First-principles data

Q: What does HSE06 on r²SCAN geometries give for a Ga atom (bonded to 4 O; 2.86 Å from the defect) at interstitial H (charge -1; as a hydroxyl; nearest metals In at 2.5 Å, In at 2.7 Å, In at 2.8 Å, Ga at 2.8 Å and Ga at 2.9 Å) in a-In–Ga–Zn–O with cation ratio In:Ga:Zn = 10:1:1 (remark: such values missed their lab check; a learned potential made the glass; it may ionize in a larger cell; metals trap two of the electrons, and in HSE06 such forms are almost never as stable as charge +1)?
A: The quadrupole coupling C_Q of ⁷¹Ga is 16.8 MHz.

Task: estimate the HSE06 on r²SCAN geometries result for a Ga atom (with a share of the trapped electrons; neighbours O at 1.90, 1.90 and 1.96 Å; nearest metal Ga at 2.64 Å; 1.52 Å from the defect) at an O vacancy (charge 0; the missing O was bonded to 3 Ga; nearest metals Ga at 1.5 Å, Ga at 1.8 Å, Ga at 2.4 Å, Zn at 3.2 Å and Ga at 3.5 Å) in amorphous oxide of Ga and Zn in the atomic ratio 5:1 (remark: such values missed their lab check; a learned potential made the glass).
Answer: quadrupole coupling C_Q of ⁷¹Ga -24.7 MHz and field-gradient asymmetry η 0.43

Task: estimate the r2SCAN meta-GGA result for a Ga atom (bonded to 5 O; 2.40 Å from the defect) at interstitial H (charge +1; as a hydroxyl; nearest metals Ga at 2.4 Å, Zn at 2.5 Å, Zn at 2.6 Å, Zn at 2.8 Å and Ga at 2.9 Å) in amorphous oxide of Ga and Zn in the atomic ratio 1:2 (remark: such values missed their lab check; a learned potential made the glass; includes a lasting rearrangement of the glass).
Answer: quadrupole coupling C_Q of ⁷¹Ga -12.8 MHz and field-gradient asymmetry η 0.29

Task: estimate the LAK on r²SCAN geometries result for a Ga atom (bonded to 4 O at 1.84 to 1.89 Å) (the higher in coupling of 2 such) in amorphous Ga-Zn oxide (Ga:Zn = 2:1) (defect-free, quenched sample 5) (remark: such values missed their lab check; a learned potential made the glass).
Answer: quadrupole coupling C_Q of ⁷¹Ga -12.6 MHz

Task: estimate the LAK on r²SCAN geometries result for a Ga atom (bonded to 5 O; 2.60 Å from the defect) at an O vacancy (charge +2; the missing O was bonded to 1 In and 3 Ga; nearest metals In at 2.0 Å, Ga at 2.3 Å, Ga at 2.3 Å, Ga at 2.6 Å and Ga at 3.4 Å) in a-In–Ga–Zn–O with cation ratio In:Ga:Zn = 1:2:1 (remark: such values missed their lab check; a learned potential made the glass; includes a lasting rearrangement of the glass).
Answer: quadrupole coupling C_Q of ⁷¹Ga 19.2 MHz

Q: What does r2SCAN meta-GGA give for a Ga atom (bonded to 5 O; 3.39 Å from the defect) at two interstitial H from a split H2 (charge 0; as one H on metal and a hydroxyl; the metals nearest to either H are Zn at 1.7 Å, In at 2.1 Å, Zn at 2.5 Å, Zn at 2.5 Å and In at 2.7 Å) in melt-quenched amorphous InGaZnO4 (quench rate 270 K/ps) (remark: such values missed their lab check; a learned potential made the glass)?
A: The quadrupole coupling C_Q of ⁷¹Ga is -24.8 MHz and the field-gradient asymmetry η is 0.39.

Q: What does HSE06 on r²SCAN geometries give for a Ga atom (bonded to 5 O; 3.22 Å from the defect) at interstitial H (charge -1; as H on metal; nearest metals Ga at 1.6 Å, Ga at 1.8 Å, Ga at 2.9 Å, Ga at 3.1 Å and In at 3.2 Å) in amorphous oxide of In and Ga in the atomic ratio 1:2 (remark: such values missed their lab check; a learned potential made the glass; usually not the lowest form at this charge; includes a lasting rearrangement of the glass)?
A: The quadrupole coupling C_Q of ⁷¹Ga is 9.4 MHz.

Task: estimate the r2SCAN meta-GGA result for a Ga atom (bonded to 5 O; to 4 O without the defect; 3.76 Å from the defect) at an O vacancy with two H 4.0 and 5.8 Å away (charge +2; as one H on metal and a hydroxyl; the missing O was bonded to 3 Ga; the metals nearest to the vacant site are Ga at 2.1 Å, Ga at 2.2 Å, Ga at 2.6 Å, Ga at 2.8 Å and Ga at 3.0 Å) in amorphous oxide of In and Ga in the atomic ratio 1:5 (remark: such values missed their lab check; a learned potential made the glass; includes a lasting rearrangement of the glass).
Answer: quadrupole coupling C_Q of ⁷¹Ga 15.9 MHz and field-gradient asymmetry η 0.83

Q: What does r2SCAN meta-GGA give for a Ga atom (bonded to 5 O; 3.14 Å from the defect) at an O vacancy holding two H (charge 0; as two H on metals; the missing O was bonded to 3 Ga; nearest metals Ga at 1.6 Å, Ga at 2.0 Å, Ga at 2.1 Å, Ga at 3.0 Å and Ga at 3.6 Å) in non-crystalline Ga2O3 (remark: such values missed their lab check; a learned potential made the glass)?
A: The quadrupole coupling C_Q of ⁷¹Ga is 19.3 MHz and the field-gradient asymmetry η is 0.59.

Q: What does LAK on r²SCAN geometries give for a Ga atom (bonded to 4 O at 1.82 to 1.88 Å) (the higher in coupling of 2 such) in a-In–Ga–Zn–O with cation ratio In:Ga:Zn = 1:4:1 (defect-free, quenched sample 7) (remark: such values missed their lab check; a learned potential made the glass)?
A: The quadrupole coupling C_Q of ⁷¹Ga is 17.5 MHz.

Task: estimate the r²SCAN with semicore states result for a Ga atom (bonded to 5 O at 1.84 to 2.00 Å) in amorphous oxide of In and Ga in the atomic ratio 2:1 (defect-free, quenched sample 7) (remark: such values missed their lab check; a learned potential made the glass).
Answer: quadrupole coupling C_Q of ⁷¹Ga 10.2 MHz

Q: What does r2SCAN meta-GGA give for a Ga atom (bonded to 5 O; 3.75 Å from the defect) at an O vacancy (charge 0; the missing O was bonded to 2 In, 1 Ga and 1 Zn; nearest metals Zn at 1.4 Å, In at 1.8 Å, In at 2.3 Å, Ga at 2.7 Å and Ga at 3.8 Å) in a-In–Ga–Zn–O with cation ratio In:Ga:Zn = 2:3:1 (remark: such values missed their lab check; a learned potential made the glass)?
A: The quadrupole coupling C_Q of ⁷¹Ga is -12.3 MHz and the field-gradient asymmetry η is 0.52.